Calculated properties

HSE06 hybrid DFT predicts that a missing As atom near the Al2O3/In0.5Ga0.5As(001) interface, As-terminated on the In0.5Ga0.5As side (interface 1, upper (001) surface of In0.5Ga0.5As, As-terminated, adjoining Al2O3: site 6.8 Å within In0.5Ga0.5As, bonded to 2 Ga + 2 In) (remark: one site in one model; one charge is only metastable; the defect moves or rebonds away from this site; includes a wider rearrangement of the stack; not converged with the cell's size; this method missed its lab check) has an ε(-2/-3) − E_VBM, In0.5Ga0.5As of 0.73 eV, a trap level (-2/-3) below EC of In0.5Ga0.5As of -0.21 eV, a -2/-3 CTL referenced to the VBM of amorphous Al2O3 of 4.79 eV and an Ec − E(-2/-3), amorphous Al2O3 of 0.65 eV.